Calculated properties

At the HSE06 hybrid DFT level, V_O defect in the interface region of a-ZrO2 on a-Al2O3 (interface 1, depth 3.2 Å into a-ZrO2, 3 zirconium neighbors) (remark: one site in one model; a metastable level; the glass itself may hold the carrier; this method missed its lab check) shows a defect level (+1/0) above EV of a-ZrO2 of 4.34 eV, an EC − Et (+1/0, a-ZrO2) of 0.72 eV, a defect level (+1/0) above EV of a-Al2O3 of 4.38 eV and an EC − Et (+1/0, a-Al2O3) of 1.06 eV.
At the rev-vdW-DF2 level, the band of the antisymmetric deformation of CH3 bonded to N (2 modes per cell) at the reacting site after the step NMe2* → NMe* + CH3* (earlier: NMe2 is adsorbed alone) on clean Ru(0001) surface (slab model with a cell area of 1.0 nm²) (remark: not checked against measurements; the product may have lower forms) shows an IR band intensity per simulation cell (electric field along the surface normal) of 0.0 km/mol.
At the DD-PBE0 on HSE06 geometries level, C on O's site next to Y on Zr's site in monoclinic ZrO2 (space group P21/c) (charge 0, spin 1/2, on the O site with 3 Zr at a mean 2.09 Å, about C1 symmetry, nucleus: Zr with 7 O at 2.07 to 2.26 Å, 3.12 Å from the atom with the most spin) shows a ⁹¹Zr nuclear quadrupole coupling constant (NQCC) of -40.3 MHz and a local spin population from Voronoi analysis of 0.009 electrons.
According to HSE06 at r2SCAN's lattice, the vacancy–Si complex (V_As–Si_Ga) in zinc-blende AsGa (charge 0, Cs symmetry, local vibrational mode: the 3rd highest of 3) (remark: may lie within the host's longitudinal optical band) has a harmonic vibrational frequency (64-site supercell, single k-point) of 305 1/cm.
According to r2SCAN ΔSCF on r2SCAN+rVV10 geometries, an O atom (in C4MoO4; bonded to C, and to 3 Ti of the surface; one of 3 alike) of reacted Mo(CO)6 (split into C4MoO4 (on Ti), C (on Ti), O (on Ti) and CO (on Ti)) on clean Ti(0001) surface (θ = 0.84 nm⁻²) (remark: its lab check passed, but had no case like this; other products may be lower) has an O 1s binding energy (referenced to the Fermi level, calibrated to one measured line) of 532.10 eV.
According to r2SCAN+rVV10, polar orthorhombic (Pca21) ZrO2 with V on 3.12% of the cation sites and N on 1.56% of the anion sites (zero stress, single Zr31VO63N SQS, single domain, axis 1 ∥ long axis, axis 3 ∥ P (fluorite reference)) (remark: not checked against measurements; functionals disagree widely) has a d33 piezoelectric coefficient of -2.5 pm/V and a d33,f (clamped film, along c) of -4.71 pm/V.
At the DFT (PBEsol) level, the band of the wag of NH2 bonded to Hf and Si (mixed with the rock of NH2 bonded to Si; Si-N stretch of NH2 bonded to Si; the lower in wavenumber of 2 such; one mode per cell) at the reacting site after the step N-H* + HfCl4 → N-HfCl3* + HCl on NH2-terminated α-cristobalite SiO2(101) (4.9 NH2/nm²) (slab model with a cell area of 1.6 nm²) (remark: not checked against measurements; one of several forms of this termination; the product may have lower forms; rough, from few k-points) shows a per-cell infrared absorption intensity summed over x and y in the surface plane of 290 km/mol.
At the r2SCAN meta-GGA level, a Ga atom (bonded to 4 O; 2.59 Å from the defect) at interstitial H (charge +1; as a hydroxyl; nearest metals Ga at 2.4 Å, Ga at 2.5 Å, Ga at 2.6 Å, Zn at 2.9 Å and Zn at 3.1 Å) in amorphous oxide of Ga and Zn in the atomic ratio 1:1 (remark: not checked against measurements; a learned potential made the glass; includes a lasting rearrangement of the glass; without the cell's charged background, about 0.2 eV higher per unit of positive charge; with the core hole its sign may differ) shows a ΔEB(Ga 1s, initial state) with respect to the pristine-film Ga average of 0.12 eV and a Ga 1s BE shift (initial state only, same atom, defective minus pristine) of -0.09 eV.